DFT results

With Boltzmann equation in r2SCAN+U, we obtain for Ni4TiGeO8 (space group Immm) (temperature: 300) a mean phonon Γ/ω (r2SCAN+U, 300 K) of 2.9 % and a κ$_{C}$/(κ$_{P}$ + κ$_{C}$) at T = 300 K (r2SCAN+U phonon BTE) of 5.96 %. Calculations on La1 Mn1 O6 Sb1 Sr1 (11-2) (space group Pc) with r2SCAN+U (remark: may be polar) yield a surface energy σ of 1.14 J/m².